Simulation summary

When La2ScTiO6 (Fm-3m) is calculated with r²SCAN, the volume is 12.8 Å³/atom.

When TiSiC₂ (#186) is calculated with GGA-PBEsol, the volume is 11.6 Å³/atom.

When ordered KAl₁.₅Ga₁.₅ (#160) is calculated with GGA-PBEsol, the volume is 21.7 Å³/atom.

When the Ni-Cu-Al compound Ni₃CuAl₄ (#166) is calculated with SevenNet-l3i5 (machine-learned potential), the volume is 12.3 Å³/atom.